Calculated properties

r²SCAN run on Ge dangling bond back-bonded to three Ge atoms near the Al2O3/Ge(001) interface, 0.7 Å into the Ge from interface 1, the upper (001) face of Ge against Al2O3, total charge 0, reaction: Ge-H → bare Ge + H on a nearby anion (remark: one path at one site in one model; only H's modes are counted, with one too many at the saddle; not checked against measurements) finished: ZPE correction to the forward barrier (H) = -0.031 eV, ΔZPE of the forward barrier for D = -0.022 eV, ZPE correction to the reverse activation energy (H) = -0.149 eV, ZPE correction to the reverse activation energy (D) = -0.106 eV, ZPE correction to the reaction energy (H) = 0.118 eV, ZPE correction to the reaction energy (D) = 0.084 eV
r²SCAN run on threefold-coordinated Ge with two Si and one Ge neighbours and an unpaired dangling bond, near SiO2 on relaxed Si0.25Ge0.75(001), 0.9 Å into the Si0.25Ge0.75 from interface 1, total charge 0, reaction: Ge-H + HF → Ge-F + H2 (remark: one path at one site in one model; an end point may not be fully relaxed; only H's modes are counted; not checked against measurements) finished: ZPE correction to the forward barrier (H) = -0.148 eV, ΔZPE of the forward barrier for D = -0.105 eV, ZPE correction to the reverse activation energy (H) = -0.065 eV, ZPE correction to the reverse activation energy (D) = -0.046 eV, ZPE correction to the reaction energy (H) = -0.083 eV, ZPE correction to the reaction energy (D) = -0.059 eV
r²SCAN run on regular bond between Al and O near the interface of amorphous Al2O3 on β-phase Ga2O3(-201), 1.1 Å into the amorphous Al2O3 from interface 2, total charge 0, reaction: Al-O + H2 → Al-H + H-O (remark: one path at one site in one model; only H's modes are counted, with one too many at the saddle; not checked against measurements) finished: ZPE correction to the forward barrier (H) = -0.010 eV, ΔZPE of the forward barrier for D = -0.007 eV, ZPE correction to the reverse activation energy (H) = -0.078 eV, ZPE correction to the reverse activation energy (D) = -0.055 eV, ZPE correction to the reaction energy (H) = 0.069 eV, ZPE correction to the reaction energy (D) = 0.049 eV
r²SCAN run on near-interface Ge dangling bond with three Ge–Si back bonds in the SiO2/unstrained Si0.75Ge0.25(001) system, 0.5 Å into the Si0.75Ge0.25 from interface 2, total charge 0, reaction: Ge• + H2O → Ge-OH + H (remark: one path at one site in one model; the released atom ends up bonded, not free; an end point may not be fully relaxed; the products have a lower arrangement; only H's modes are counted; not checked against measurements) finished: ZPE correction to the forward barrier (H) = -0.216 eV, ΔZPE of the forward barrier for D = -0.153 eV, ZPE correction to the reverse activation energy (H) = -0.068 eV, ZPE correction to the reverse activation energy (D) = -0.048 eV, ZPE correction to the reaction energy (H) = -0.148 eV, ZPE correction to the reaction energy (D) = -0.105 eV
r²SCAN run on a Si dangling bond (backed by two Si and one O) near the interface of HfO2/SiO2 on Si(001) (model 2), 0.5 Å into the Si from interface 1, the upper (001) face of Si against SiO2, total charge 0, reaction: Si• + H2O → Si-OH + H (remark: one path at one site in one model; the released atom ends up bonded, not free; only H's modes are counted; not checked against measurements) finished: ZPE correction to the forward barrier (H) = -0.212 eV, ΔZPE of the forward barrier for D = -0.150 eV, ZPE correction to the reverse activation energy (H) = -0.101 eV, ZPE correction to the reverse activation energy (D) = -0.072 eV, ZPE correction to the reaction energy (H) = -0.110 eV, ZPE correction to the reaction energy (D) = -0.078 eV